- Al4SiC4 [No. 87]: r²SCAN ΔH_f 0.04 eV per atom
- Cs6Te [No. 194]: a learned potential, on a structure that the potential relaxed and DFT didn't V_MLIP (MLIP-relaxed geometry, not DFT-relaxed) 86.27 A^3/atom, E_f (MLIP energy and geometry, not DFT-relaxed) -0.427 eV per atom, machine-learned force field energy above the hull of competing phases (MLFF-optimised geometry, not optimised by DFT) 89 meV/atom